Simulation summary

A Ga atom (bonded to 4 O; 3.51 Å from the defect) at interstitial H (charge +1; as a hydroxyl; nearest metals Ga at 2.4 Å, In at 2.5 Å, Ga at 2.6 Å, In at 2.7 Å and Ga at 2.8 Å) in amorphous ternary oxide containing indium and gallium in a mole ratio of 1 to 2 was studied in LAK on r2SCAN geometries (remark: such values missed their lab check; a learned potential made the glass), where its quadrupole coupling C_Q of ⁷¹Ga equals -20.8 MHz.

A Ga atom (bonded to 4 O at 1.76 to 2.08 Å) in amorphous InGaZnO4 with a low mass density of 5.24 g cm⁻³ (quenched sample no. 3, free of defects) was studied in r2SCAN with semicore states (remark: such values missed their lab check; a learned potential made the glass), where its quadrupole coupling C_Q of ⁷¹Ga equals 40.3 MHz.